the aqueous cleavage of the Si-O bond of SiF3-OSi(OH)3 (a cluster model of SiO2) by water (helped by ethylenediamine) (3 further explicit waters, etchant at 1 mol/L, associative path) was studied in ωB97M-V/SMD//B3LYP-D4 (remark: this method missed its lab check), where its relative electronic energy of intermediate 3 (adduct, separated reactants as zero) equals -159.6 kJ/mol, its electronic energy of the fourth transition state relative to the separated reactants (Si-O breaks and H transfer) equals -108.1 kJ/mol and its Eel(product complex) − Eel(separated reactants) equals -135.8 kJ/mol.

Si-N bond breaking in silicon nitride (modeled by the cluster Si(NHSiH3)2F-NHSiH3) by an aqueous etchant of HF plus HCl (reactants plus 3 explicit H2O, preformed etchant complex conc. 1 M, associative mechanism) was studied in ωB97M-V/SMD//B3LYP-D4 (remark: this method missed its lab check), where its relative electronic energy of intermediate 3 (adduct, separated reactants as zero) equals -148.3 kJ/mol, its electronic energy of the fourth transition state (hydrogen transfer) relative to the isolated reactants equals -124.3 kJ/mol, its IM4 adduct electronic energy relative to the sum of the isolated reactant energies equals -129.2 kJ/mol, its electronic energy of the fifth transition state relative to the separated reactants (2 H transfers) equals -111.4 kJ/mol, its electronic energy of INT5 (adduct) relative to the isolated reactants equals -180.8 kJ/mol and its electronic energy of the sixth transition state relative to the separated reactants (Si-N breaks) equals -118.4 kJ/mol.

Within ωB97M-V/SMD//B3LYP-D4, the aqueous cleavage of the Si-N bond of Si(NH2)2F-NHSiH3 (a cluster model of silicon nitride) by H2F3⁻ (3 further explicit waters, etchant at 1 mol/L, associative path) (remark: this method missed its lab check) is found to have a relative electronic energy of intermediate 3 (adduct, separated reactants as zero) of -144.3 kJ/mol, an electronic energy of the fourth transition state relative to the separated reactants (2 H transfers) of -128.3 kJ/mol, an IM4 adduct electronic energy relative to the sum of the isolated reactant energies of -155.9 kJ/mol, an electronic energy of the fifth transition state relative to the separated reactants (2 H transfers) of -121.6 kJ/mol, an electronic energy of INT5 (adduct) relative to the isolated reactants of -189.7 kJ/mol and an electronic energy of the sixth transition state relative to the separated reactants (Si-N breaks) of -133.1 kJ/mol.

the aqueous cleavage of the Si-Si bond of SiH3-SiH3 (a cluster model of silicon) by water (helped by ethylenediamine) (3 extra explicit H2O, [etchant] = 1 M, associative pathway) was studied in ωB97M-V/SMD//B3LYP-D4 (remark: this method missed its lab check), where its electronic energy of the third intermediate relative to the separated reactants (with the bond broken and a new group on the center) equals -7.0 kJ/mol, its electronic energy of the fourth transition state relative to the separated reactants (2 H transfers) equals 23.3 kJ/mol and its Eel(product complex) − Eel(separated reactants) equals -101.8 kJ/mol.

Within ωB97M-V/SMD//B3LYP-D4, the Si–N scission of a water-solvated silicon nitride cluster (Si(NH2)3-N(SiH3)2) by H3PO4 in combination with the H3O⁺ cation (reactants plus 3 explicit H2O, preformed etchant complex conc. 1 M, associative mechanism) (remark: this method missed its lab check) is found to have a relative electronic energy of intermediate 3 (adduct, separated reactants as zero) of -206.0 kJ/mol, an electronic energy of the fourth transition state (hydrogen transfer) relative to the isolated reactants of -203.3 kJ/mol, an IM4 adduct electronic energy relative to the sum of the isolated reactant energies of -232.8 kJ/mol, an electronic energy of the fifth transition state relative to the separated reactants (3 H transfers) of -175.0 kJ/mol, an electronic energy of INT5 (adduct) relative to the isolated reactants of -215.5 kJ/mol and an electronic energy of the sixth transition state relative to the separated reactants (Si-N breaks) of -185.3 kJ/mol.

the aqueous cleavage of the Si-N bond of Si(NH2)2(OH)-NHSiH3 (a cluster model of silicon nitride) by acetic acid (3 further explicit waters, etchant at 1 mol/L, associative path) was studied in ωB97M-V/SMD//B3LYP-D4 (remark: this method missed its lab check), where its relative electronic energy of intermediate 3 (adduct, separated reactants as zero) equals -111.9 kJ/mol, its electronic energy of the fourth transition state relative to the separated reactants (Si-O forms) equals -72.4 kJ/mol, its IM4 adduct electronic energy relative to the sum of the isolated reactant energies equals -101.0 kJ/mol, its electronic energy of the fifth transition state relative to the separated reactants (H transfer) equals -64.2 kJ/mol, its electronic energy of INT5 (adduct) relative to the isolated reactants equals -73.4 kJ/mol and its electronic energy of the sixth transition state relative to the separated reactants (H transfer) equals -55.0 kJ/mol.

Within ωB97M-V/SMD//B3LYP-D4, Ge–Si bond oxidation in Ge(OH)3-SiH3 (SiGe cluster model) by aqueous H2O2 (explicit solvation by 3 extra waters, 1 molar etchant, oxidation in more than one elementary step) (remark: this method missed its lab check) is found to have an electronic energy of the third intermediate relative to the separated reactants (with the bond broken and nothing in its place) of -56.4 kJ/mol, an electronic energy of the fourth transition state relative to the separated reactants (Si-O breaks and H transfer) of -49.6 kJ/mol, an electronic energy of the fourth intermediate relative to the separated reactants (with the bond broken and nothing in its place) of -87.2 kJ/mol, an electronic energy of the fifth transition state relative to the separated reactants (Ge-O forms, O-O breaks and H transfer) of 23.4 kJ/mol and an Eel(product complex) − Eel(separated reactants) of -490.9 kJ/mol.

Si-N bond breaking by acid hydrolysis (H3O⁺ in water, Si3N4 cluster model Si(NHSiH3)2F-NHSiH3) (3 extra explicit H2O, [etchant] = 1 M, associative pathway) was studied in ωB97M-V/SMD//B3LYP-D4 (remark: this method missed its lab check), where its relative electronic energy of intermediate 3 (adduct, separated reactants as zero) equals -74.8 kJ/mol, its Eel(TS4, Si–N cleavage) − Eel(separated reactants) equals -47.5 kJ/mol and its Eel(product complex) − Eel(separated reactants) equals -116.3 kJ/mol.

Si-N bond breaking by acid hydrolysis (H3O⁺ in water, Si3N4 cluster model Si(NH2)F2-N(SiH3)2) (3 extra explicit H2O, [etchant] = 1 M, associative pathway) was studied in ωB97M-V/SMD//B3LYP-D4 (remark: this method missed its lab check), where its relative electronic energy of intermediate 3 (adduct, separated reactants as zero) equals -91.0 kJ/mol, its Eel(TS4, Si–N cleavage) − Eel(separated reactants) equals -55.7 kJ/mol and its Eel(product complex) − Eel(separated reactants) equals -126.9 kJ/mol.

Within ωB97M-V/SMD//B3LYP-D4, hydrolytic cleavage of the germanium–oxygen bond of the GeO2 model compound Ge(OH)3-OGeH3 by H2O in an aqueous medium (3 additional explicit water molecules, pure water, associative mechanism) (remark: this method missed its lab check) is found to have a relative electronic energy of intermediate 3 (adduct, separated reactants as zero) of -27.1 kJ/mol, an Eel(TS4, Ge–O cleavage) − Eel(separated reactants) of -24.4 kJ/mol and an Eel(product complex) − Eel(separated reactants) of -37.6 kJ/mol.

hydrolytic cleavage of the silicon–oxygen bond of the SiO2 model compound Si(OH)2F-OSi(OH)3 by H2O in an aqueous medium (3 additional explicit water molecules, pure water, associative mechanism) was studied in ωB97M-V/SMD//B3LYP-D4 (remark: this method missed its lab check), where its relative electronic energy of intermediate 3 (adduct, separated reactants as zero) equals -26.0 kJ/mol, its Eel(TS4, Si–O cleavage) − Eel(separated reactants) equals -15.4 kJ/mol and its Eel(product complex) − Eel(separated reactants) equals -48.1 kJ/mol.

aqueous-phase silicon–nitrogen bond hydrolysis assisted by HF in silicon nitride modeled as the Si(NH2)3-NHSiH3 cluster (3 extra explicit H2O, [etchant] = 1 M, associative pathway) was studied in ωB97M-V/SMD//B3LYP-D4 (remark: this method missed its lab check), where its relative electronic energy of intermediate 3 (adduct, separated reactants as zero) equals -109.0 kJ/mol, its Eel(TS4, Si–N cleavage) − Eel(separated reactants) equals -83.5 kJ/mol and its Eel(product complex) − Eel(separated reactants) equals -166.7 kJ/mol.

the aqueous cleavage of the Si-N bond of Si(NHSiH3)(NH2)2-NH2 (a cluster model of silicon nitride) by water (3 further explicit waters, in pure water, associative path) was studied in ωB97M-V/SMD//B3LYP-D4 (remark: this method missed its lab check), where its relative electronic energy of intermediate 3 (adduct, separated reactants as zero) equals -66.6 kJ/mol, its Eel(TS4, Si–N cleavage) − Eel(separated reactants) equals -45.6 kJ/mol and its Eel(product complex) − Eel(separated reactants) equals -105.9 kJ/mol.

the Si–N scission of a water-solvated silicon nitride cluster (Si(NH2)3-NHSiH3) by H3PO4 in combination with the H3O⁺ cation (reactants plus 3 explicit H2O, preformed etchant complex conc. 1 M, associative mechanism) was studied in ωB97M-V/SMD//B3LYP-D4 (remark: this method missed its lab check), where its relative electronic energy of intermediate 3 (adduct, separated reactants as zero) equals -222.2 kJ/mol, its electronic energy of the fourth transition state relative to the separated reactants (2 H transfers) equals -210.2 kJ/mol, its IM4 adduct electronic energy relative to the sum of the isolated reactant energies equals -226.1 kJ/mol, its electronic energy of the fifth transition state relative to the separated reactants (H transfer) equals -217.3 kJ/mol, its electronic energy of INT5 (adduct) relative to the isolated reactants equals -255.0 kJ/mol and its electronic energy of the sixth transition state relative to the separated reactants (Si-N breaks) equals -201.6 kJ/mol.

Within ωB97M-V/SMD//B3LYP-D4, the breaking of the Si-N bond by F⁻(aq) in silicon nitride modeled as the cluster Si(NH2)2F-NHSiH3 (6 extra explicit H2O, [etchant] = 1 M, associative pathway) (remark: this method missed its lab check) is found to have a relative electronic energy of intermediate 3 (adduct, separated reactants as zero) of -95.6 kJ/mol, an electronic energy of the fourth transition state relative to the separated reactants (2 H transfers) of -32.0 kJ/mol, an IM4 adduct electronic energy relative to the sum of the isolated reactant energies of -78.5 kJ/mol, an electronic energy of the fifth transition state relative to the separated reactants (Si-F forms and H transfer) of -27.8 kJ/mol, an electronic energy of INT5 (adduct) relative to the isolated reactants of -86.0 kJ/mol and an electronic energy of the sixth transition state relative to the separated reactants (H transfer) of -67.3 kJ/mol.

Si–N bond cleavage by aqueous HF2⁻ in the silicon nitride cluster model Si(NH2)2F-NHSiH3 (6 extra explicit H2O, [etchant] = 1 M, associative pathway) was studied in ωB97M-V/SMD//B3LYP-D4 (remark: this method missed its lab check), where its relative electronic energy of intermediate 3 (adduct, separated reactants as zero) equals -74.2 kJ/mol, its Eel(TS4, Si–N cleavage) − Eel(separated reactants) equals -45.7 kJ/mol and its Eel(product complex) − Eel(separated reactants) equals -128.6 kJ/mol.

Within ωB97M-V/SMD//B3LYP-D4, the aqueous cleavage of the Si-N bond of Si(NHSiH3)2(OH)-NHSiH3 (a cluster model of silicon nitride) by water (helped by ethylenediamine) (3 further explicit waters, etchant at 1 mol/L, associative path) (remark: this method missed its lab check) is found to have a relative electronic energy of intermediate 3 (adduct, separated reactants as zero) of -46.2 kJ/mol, an Eel(TS4, Si–N cleavage) − Eel(separated reactants) of -43.5 kJ/mol and an Eel(product complex) − Eel(separated reactants) of -69.7 kJ/mol.

the aqueous GeCl3-OGeH3 + F⁻ reaction (Ge–O cleavage, GeO2 cluster model) (3 extra explicit H2O, [etchant] = 1 M, associative pathway) was studied in ωB97M-V/SMD//B3LYP-D4 (remark: this method missed its lab check), where its relative electronic energy of intermediate 3 (adduct, separated reactants as zero) equals -94.1 kJ/mol, its Eel(TS4, Ge–O cleavage) − Eel(separated reactants) equals -65.1 kJ/mol and its Eel(product complex) − Eel(separated reactants) equals -77.7 kJ/mol.

Within ωB97M-V/SMD//B3LYP-D4, the aqueous cleavage of the Si-N bond of Si(NHSiH3)3-NH2 (a cluster model of silicon nitride) by HO2⁻ (keeping its O-O bond) (3 further explicit waters, etchant at 1 mol/L, associative path) (remark: this method missed its lab check) is found to have a relative electronic energy of intermediate 3 (adduct, separated reactants as zero) of -58.4 kJ/mol, an Eel(TS4, Si–N cleavage) − Eel(separated reactants) of -42.1 kJ/mol and an Eel(product complex) − Eel(separated reactants) of -80.3 kJ/mol.

the breaking of the Si-N bond by F⁻(aq) in silicon nitride modeled as the cluster Si(OH)3-NH2 (4 extra explicit H2O, [etchant] = 1 M, associative pathway) was studied in ωB97M-V/SMD//B3LYP-D4 (remark: this method missed its lab check), where its relative electronic energy of intermediate 3 (adduct, separated reactants as zero) equals -63.7 kJ/mol, its Eel(TS4, Si–N cleavage) − Eel(separated reactants) equals -50.3 kJ/mol and its Eel(product complex) − Eel(separated reactants) equals -84.5 kJ/mol.

Within ωB97M-V/SMD//B3LYP-D4, the aqueous cleavage of the Ta-O bond of TaO(OH)2-OTaO(OH)2 (a cluster model of Ta2O5) by HO2⁻ (keeping its O-O bond) (3 further explicit waters, etchant at 1 mol/L, a path on which the metal first binds the new group) (remark: this method missed its lab check; includes the metal's uptake of water; the metal may hold too few waters; forms with a further bridge, which can be much lower, were left out) is found to have an electronic energy of the third intermediate relative to the separated reactants (with the bond whole and a new group other than water on the metal) of -224.5 kJ/mol and an Eel(product complex) − Eel(separated reactants) of -160.3 kJ/mol.

the aqueous cleavage of the Si-N bond of Si(OH)3-NHSiH3 (a cluster model of silicon nitride) by HO2⁻ (keeping its O-O bond) (3 extra explicit H2O, [etchant] = 1 M, associative pathway) was studied in ωB97M-V/SMD//B3LYP-D4 (remark: this method missed its lab check), where its relative electronic energy of intermediate 3 (adduct, separated reactants as zero) equals -48.9 kJ/mol, its Eel(TS4, Si–N cleavage) − Eel(separated reactants) equals -44.3 kJ/mol and its Eel(product complex) − Eel(separated reactants) equals -84.5 kJ/mol.

Within ωB97M-V/SMD//B3LYP-D4, the aqueous cleavage of the Si-N bond of SiF2-NH in the ring SiF2NH(SiH2NH)2 (a cluster model of silicon nitride) by HF (3 further explicit waters, etchant at 1 mol/L, associative path) (remark: this method missed its lab check) is found to have a relative electronic energy of intermediate 3 (adduct, separated reactants as zero) of -87.7 kJ/mol, an Eel(TS4, Si–N cleavage) − Eel(separated reactants) of -62.5 kJ/mol and an Eel(product complex) − Eel(separated reactants) of -140.0 kJ/mol.

Within ωB97M-V/SMD//B3LYP-D4, the aqueous cleavage of the Si-N bond of SiF3-NHSiH3 (a cluster model of silicon nitride) by OH⁻ with N(CH3)4⁺ (3 further explicit waters, etchant at 1 mol/L, its parts already together, associative path) (remark: this method missed its lab check) is found to have a relative electronic energy of intermediate 3 (adduct, separated reactants as zero) of -117.5 kJ/mol, an Eel(TS4, Si–N cleavage) − Eel(separated reactants) of -116.4 kJ/mol and an Eel(product complex) − Eel(separated reactants) of -175.7 kJ/mol.